Simulation summary

rhombohedral Sn5Ge2Pb3 (R3m); DFT-PBEsol; volume: 34.3 Å³ per atom
LaIn2BiSe4 (P2/m); MACE-MPA-0 (machine-learned potential); volume: 31.5 Å³ per atom
hexagonal La-Y-Ni-Ga compound LaYNi4Ga2 (P-6m2); DFT (r2SCAN); volume: 17.3 Å³ per atom
cubic Co2FeSi (cobalt iron silicide) (Fm-3m); SevenNet-l3i5 (machine-learned potential); volume: 11.1 Å³ per atom
monoclinic TiPtTe4 (titanium platinum telluride) (P2/m); rev-vdW-DF2; volume: 26.6 Å³ per atom
β-O (R-3m); r2SCAN+rVV10; volume: 15.5 Å³ per atom
half-Heusler TiNiGe (F-43m), +2.4% axial strain in the [111] direction; SCAN; volume: 14.8 Å³ per atom
monoclinic Ru-Ni-Al compound Ru4NiAl5 (C2/m), -3% axial strain in the [010] direction; DFT-PBEsol; volume: 12.7 Å³ per atom